r2SCAN+rVV10 predicts that the reaction B(C2H5)3(g) → B(C2H5)2* + C2H5* (dissociative adsorption; B(C2H5)2 goes to the N atom and C2H5 to the Al atom) at two bonded surface atoms (bare Al and bare N) on clean AlN(11-20) surface (A_cell = 1.07 nm²) (remark: its k-points omit Γ, so the gap may be too wide) has a slab HOMO energy vs. vacuum before reaction of -6.06 eV and an E_LUMO of the slab vs. vacuum (before the step) of -2.03 eV. r2SCAN+rVV10 gives the etch step (*Si)GeH3 + H(g) → *Si• + GeH4(g) (H• breaking the last Ge-Si back bond, from the Ge side; once the site has reacted with 2 H2) on Si0.5Ge0.5(100)-2×1 with one H saturating the dangling bond of each dimer atom (reactive Ge starting with H, H, H, Si neighbours at 1.53, 1.53, 1.54, 2.40 Å, losing its 2.40 Å bond, 1.22 nm² simulation cell) (remark: its k-points omit Γ, so the gap may be too wide; one random arrangement of the alloy) a slab HOMO energy vs. vacuum before the reaction step of -5.11 eV and an energy of the lowest unoccupied state of the initial slab, referenced to vacuum of -3.30 eV. r2SCAN+rVV10 gives the reaction O-H* + SiMe(OMe)3 + MeNH2 → O-SiMe(OMe)2* + MeOH + MeNH2 (first ligand exchange) on α-cristobalite SiO2(101) surface with 4.9 single silanol groups/nm² (A_cell = 1.63 nm²) a slab HOMO energy vs. vacuum before reaction of -8.31 eV, an E_LUMO of the slab vs. vacuum (before the step) of -1.60 eV, an energy of the slab's highest occupied state with respect to vacuum after reaction and desorption of any gaseous byproduct of -7.13 eV and an E_LUMO of the reacted slab vs. vacuum (any gas-phase product removed) of -1.01 eV. r2SCAN+rVV10 gives the reaction OH* + N2H4 → NHNH2* + H2O (surface group's replacement) on hydroxylated α-Al2O3(0001), with 15.3 bridging OH per nm² (1.37 nm² cell) (remark: the product isn't quite the equation's) an energy of the slab's highest occupied state with respect to vacuum after reaction and desorption of any gaseous byproduct of -4.85 eV, an E_LUMO of the reacted slab vs. vacuum (any gas-phase product removed) of -0.58 eV and a post-step minus pre-step surface dipole moment per cell (outward positive, any released gas excluded) of 0.26 e Å. r2SCAN+rVV10 predicts that the reaction N-H* + Al(NMe2)3 → N-Al(NMe2)2* + HNMe2 (first ligand exchange) on β-Si3N4(0001) functionalized with 6.0 NH2 and 6.0 NH per square nanometer (A_cell = 1.50 nm²) has an energy of the slab's highest occupied state with respect to vacuum after reaction and desorption of any gaseous byproduct of -4.43 eV, an E_LUMO of the reacted slab vs. vacuum (any gas-phase product removed) of -0.76 eV and a post-step minus pre-step surface dipole moment per cell (outward positive, any released gas excluded) of -0.16 e Å. r2SCAN+rVV10 gives the etch step (*Ge)2(*GeH)Ge• + NF3(g) → (*Ge)2(*GeH)GeF + NF2(g) (the dangling bond taking F from NF3) on Ge(100)-(2×1), with one H on each dimer atom (1.28 nm² cell) (remark: its k-points omit Γ, so the gap may be too wide) a slab HOMO energy vs. vacuum before the reaction step of -4.93 eV, an energy of the lowest unoccupied state of the initial slab, referenced to vacuum of -4.18 eV and an E_HOMO − E_vac of the slab (after the step, any gaseous product desorbed) of -5.22 eV. r2SCAN+rVV10 gives the etch step (*N)(*O)2Si(NH2) + HF(g) → (*O)2SiF(NH2) + *NH (HF breaking the Si-N back bond) on a-Si2N2O with coverages of 1.7 nm⁻² for NH2, 3.4 nm⁻² for OH and 3.4 nm⁻² for NH (at the Si atom initially bonded to two O (1.63, 1.64 Å) and two N (1.71, 1.72 Å), 1.72 Å bond cleaved, 1.18 nm² surface cell) (remark: one patch of a glass that a learned potential made; one site of one small amorphous model; the surface is metastable, as it has a lower form) a slab HOMO energy vs. vacuum before the reaction step of -5.58 eV, an energy of the lowest unoccupied state of the initial slab, referenced to vacuum of -1.15 eV, an out-of-plane dipole change per cell at the transition state (relative to the surface before reaction, positive outwards) of -0.08 e Å and a Hirshfeld atomic charge q(N) of the reacting atom at the TS of -0.30 e. r2SCAN+rVV10 predicts that the etch step HF(g) → F (on 1 Ta) + H (on 1 OH) (HF splitting its H-F bond, starting over Ta and O) on amorphous Ta2O5 with a surface OH concentration of 4.7 × 10¹⁴ cm⁻² (A_cell = 1.27 nm²) (remark: one patch of a glass that a learned potential made; the surface is metastable, as it has a lower form) has a slab HOMO energy vs. vacuum before the reaction step of -6.64 eV, an energy of the lowest unoccupied state of the initial slab, referenced to vacuum of -2.91 eV and an out-of-plane dipole change per cell at the transition state (relative to the surface before reaction, positive outwards) of 0.06 e Å.